DFT results

According to HSE06+D3(BJ), Te4Sb3AsI4 in Cm has a calculated energy gap of 1.23 eV. At the AM05+SOC level, Sn2Ge5C in Cmm2 shows a D(E) averaged from about 0.2 eV below to about 0.2 eV above E_F of 0.126 states/eV per atom. At the TM level, Mn4Co4BiSb3 in P-43m (constrained to the Mn4Rh4BiSb3 lattice) (remark: doubtful) shows a magnetic moment of 1.03 μB/atom. According to PET-OMat-S (machine-learned potential), HfRuGa5 in P4/mmm has an average volume per atom of 17.2 A^3/atom. At the HSE level, LiMg3Ge8 in R-3m shows a formation energy per atom of -0.08 eV/atom. At the AM05 level, Sn2Ge4SiC in Fmm2 (+2.4% [001] uniaxial strain, lateral dimensions fixed) shows a D(E) averaged from about 0.2 eV below to about 0.2 eV above E_F of 0.061 states/eV per atom, an energy relative to the unstrained structure of 4.589 meV per atom and a uniaxial normal stress (compression negative) of 2.755 GPa. At the HSE level, In2GaAlN4 in P-42m ((001) in-plane biaxial strain of -1%) shows a calculated energy gap of 1.91 eV. According to vdW-DF-cx, HfZrSi2As2 in P4mm (remark: doubtful) has a D(E) averaged from about 0.2 eV below to about 0.2 eV above E_F of 0.326 states/eV per atom.